Computed values

- molybdenum carbide (Mo2C) (Pbcn), Zn impurity, rich limits from the elemental reference phases or the onset of spontaneous vacancy formation, neglecting secondary compound phases: RPBE on r²SCAN geometries (remark: the same calculation in r2SCAN missed its lab check) equilibrium activation energy of diffusion by Mo vacancies, from its most stable site (Mo-rich) 4.99 eV, equilibrium activation energy of diffusion by Mo vacancies, from its most stable site (C-rich) 4.71 eV
- molybdenum silicide (MoSi2) (I4/mmm), V impurity, rich limits from the elemental reference phases or the onset of spontaneous vacancy formation, neglecting secondary compound phases: RPBE on r²SCAN geometries (remark: the same calculation in r2SCAN missed its lab check; may not be converged with the cell's size; this route is in doubt) equilibrium activation energy of diffusion by Mo vacancies, from its most stable site (Mo-rich) 9.40 eV, equilibrium activation energy of diffusion by Mo vacancies, from its most stable site (Si-rich) 8.02 eV